CaMg2Rh (space group Pnma) was studied in r2SCAN meta-GGA, where its mean interband contribution to Im ε between 800 and 2500 nm equals 36.8, its volume-normalized absorption cross-section of a small spherical particle in water, averaged over λ = 700–1350 nm equals 5.8 μm² per μm³ and its volume-normalized absorption cross-section of a small spherical particle in water, averaged over λ = 400–700 nm equals 25.3 μm² per μm³.
Y<sub>4</sub>BiPdTe<sub>3</sub> (space group R3m) was studied in r2SCAN+rVV10, where its mean interband contribution to Im ε between 800 and 2500 nm equals 7.3, its volume-normalized absorption cross-section of a small spherical particle in water, averaged over λ = 700–1350 nm equals 18.7 μm² per μm³ and its volume-normalized absorption cross-section of a small spherical particle in water, averaged over λ = 400–700 nm equals 13.3 μm² per μm³.
La<sub>2</sub>Sc<sub>2</sub>O (space group P4/mmm) was studied in r2SCAN meta-GGA, where its mean interband contribution to Im ε between 800 and 2500 nm equals 32.9, its volume-normalized absorption cross-section of a small spherical particle in water, averaged over λ = 700–1350 nm equals 5.5 μm² per μm³ and its volume-normalized absorption cross-section of a small spherical particle in water, averaged over λ = 400–700 nm equals 21.1 μm² per μm³.
Within r2SCAN meta-GGA, Pa<sub>2</sub>Fe<sub>3</sub>Co (space group R-3m) is found to have a mean interband contribution to Im ε between 800 and 2500 nm of 57.8, a volume-normalized absorption cross-section of a small spherical particle in water, averaged over λ = 700–1350 nm of 3.0 μm² per μm³ and a volume-normalized absorption cross-section of a small spherical particle in water, averaged over λ = 400–700 nm of 8.3 μm² per μm³.